First-principles data

PBE0-D3(BJ) on r²SCAN+rVV10 geometries run on glassy Si2N2O, reaction Si-O + H2 → Si-H + H-O of one molecule with one Si-O bond, at one 1.65 Å bond picked as typical, with the attacked Si bonded to 1 O and 3 N, and the leaving O to 2 Si at an angle of 115° to the bond (remark: the same calculation in r2SCAN+rVV10 missed its lab check on reaction energies; a learned potential made the glass; other bonds change too) finished: energy of the product minus that of the free molecule plus the empty glass = 2.08 eV
scalar-relativistic r²SCAN run on Fe + Cd system (two neutral atoms in free space), lowest electronic state found, head-on collision, by centre-of-mass energy (remark: not checked against measurements) finished: turning-point distance for a collision energy of 1000 eV = 0.608 Å, turning-point distance for a collision energy of 3000 eV = 0.4332 Å
r²SCAN+rVV10 run on GeH4 on the bare aluminum (111) surface, coverage 0.91 per nm², intact (remark: some Bader basins are ill defined) finished: total Bader charge summed over the adsorbate atoms, net of nuclear charge = -0.03 e
DD-r²SCAN run on silicon, Re interstitial, in its lowest form at each charge finished: transition level ε(0/1-) measured from the VBM = 0.99 eV, pressure coefficient of the (0/-1) charge transition level with respect to the valence band edge = -11 meV/GPa, pressure coefficient of E_C − ε(0/-1) = -6 meV/GPa [experiment: Si (Fd-3m): defect level below the conduction band = 0.07 eV (for Re, acceptor, probably interstitial)]
r²SCAN+rVV10 run on single Ru adatom on Cu(111) with In in a quarter of its top layer (remark: not checked against measurements; functionals disagree on its spin; the added element's arrangement is assumed) finished: lowest hopping diffusion barrier = 0.683 eV, energy barrier for the exchange mechanism with a surface atom = 0.936 eV
HISS run on oxygen atom at a regular site near the amorphous Al2O3/amorphous In3GaZn2O8 interface, 3.2 Å into the amorphous Al2O3 from interface 2, total charge +1, reaction: O-H → H on another O, sought towards the channel's middle (remark: one path at one site in one model; the bonds that change differ from those named; not checked against measurements) finished: forward energy barrier = 1.13 eV
B2GP-PLYP-D3(BJ)//ωB97X-D3(BJ) run on electron-impact dissociative attachment of TeO2Br2 gas forming TeO2Br and Br⁻ (remark: not checked against measurements) finished: thermochemical reaction threshold ΔE(0 K) = -1.48 eV
optB88-vdW//r²SCAN+rVV10 run on bare TiN(100) surface, reaction WCl5 → WCl4* + Cl* at a full inhibitor layer of aniline (bound by aniline → C6H6N* + ½ H2; 4.5 per nm²), 1.78 nm² cell (remark: not checked against measurements; the top may be a constrained point on the way into the layer) finished: apparent activation energy relative to the separated reactants = 0.59 eV, inhibitor-induced shift in transition-state energy (inhibited minus uninhibited surface, each at its best site) = 5.05 eV
r²SCAN+rVV10 run on one Mo atom on free-standing monolayer GaS with one S vacancy in the upper face, where it lands from above finished: atoms-in-molecules (AIM) charge on Mo = 0.55 e, μ_Mo (Hirshfeld) = 1.87 μ_B, total magnetization = 2 μ_B, minimum Mo–Ga distance = 2.47 Å, minimum Mo–S distance = 2.54 Å
harmonic transition-state theory on RPBE//rev-vdW-DF2 run on the reaction SiBr2N(CH3)2* → SiBrN(CH3)2* + Br* on Si-terminated NbSi2(10-12) finished: log10 of the forward rate constant in s⁻¹ at 200 °C = 8.3, log10 of the forward rate constant in s⁻¹ at 300 °C = 9.1, log10 of the forward rate constant in s⁻¹ at 400 °C = 9.6, log10 of the reverse rate coefficient in s⁻¹ per surface site at 300 °C, for unit coverages of the reacting species = 5.7
DFT (r2SCAN) run on cubic platinum (Fm-3m), Ni_Pt at the (111) CTB finished: local magnetic moment on Ni in the site adjacent to the fault plane = 1.23 μ_B, m_Ni away from the fault (bulk-like site) = 1.24 μ_B
r²SCAN with HSE06 band edges + a polaron self-interaction correction run on ZrO2 (Pca21), K on Zr's site (remark: a charge may not be stable; such peaks were too low in GaN) finished: luminescence band maximum for radiative capture of an electron by the defect with charge -2 = 2.55 eV
r²SCAN-D4//ωB97X-D3(BJ) run on Cl-atom loss on electron ionization of gaseous C2F3Cl (products: C2F3⁺ + Cl + 2 e⁻), parent molecule: chlorotrifluoroethylene (remark: a ground state's spin is unsure) finished: thermochemical reaction threshold ΔE(0 K) = 13.76 eV
a mean-field microkinetic model on rev-vdW-DF2 (worse than guessing on published processes) run on MoO2Cl2/SiCl4/H2 thermal ALD of Mo3Si (dosed in that order) on Si-terminated Mo3Si(110), doses: 10 Pa for 2 s then 100 Pa for 10 s then 100 Pa for 10 s, with 5 s purges (remark: this model missed its lab check; saturation is unsure, as dense layers rebuild the surface; no growth of Mo3Si, with solid SiO2 favoured; that may be false, as this functional puts deposition too far uphill; not yet steady) finished: net growth per cycle (GPC) of Mo at 100 °C = 0.00 atoms/nm², net growth per cycle (GPC) of Si at 100 °C = 0.00 atoms/nm²
LAK on r²SCAN geometries run on amorphous In-Zn oxide (In:Zn = 1:3), O atom (bonded to 1 In and 3 Zn; 3.71 Å from the defect) at interstitial H (charge +1; as a hydroxyl; nearest metals Zn at 2.3 Å, In at 2.7 Å, Zn at 2.7 Å, Zn at 2.8 Å and In at 2.8 Å) (remark: such values missed their lab check; a learned potential made the glass) finished: oxygen-17 quadrupolar coupling C_Q = 2.27 MHz
LAK on r²SCAN geometries run on amorphous phase of In-Ga-Zn-O with 2:1:2 cation stoichiometry, Zn atom (bonded to 4 O; 2.32 Å from the defect) at interstitial H (charge -1; as a hydroxyl; nearest metals Zn at 2.3 Å, In at 2.5 Å, Zn at 2.5 Å, In at 2.6 Å and Ga at 2.7 Å) (remark: such values missed their lab check; a learned potential made the glass; it may ionize in a larger cell; metals trap two of the electrons, and in HSE06 such forms are almost never as stable as charge +1; includes a lasting rearrangement of the glass) finished: C_Q(⁶⁷Zn) = 22.7 MHz